DFT results

Task: estimate the DFT-r2SCAN result for Pt<sub>4</sub>Ti<sub>3</sub> (No. 148).
Answer: volume 15.7 Å³/atom

Task: estimate the DFT-r2SCAN result for ordered Cd<sub>0.5</sub>Zn<sub>0.5</sub>Se (No. 115).
Answer: volume 25.6 Å³/atom

Q: What does DFT-r2SCAN give for V<sub>2</sub>RbO<sub>5</sub> (No. 9)?
A: The volume is 16.6 Å³/atom.

Q: What does DFT-r2SCAN give for InCdMg<sub>2</sub>Ba (No. 107)?
A: The volume is 29.7 Å³/atom.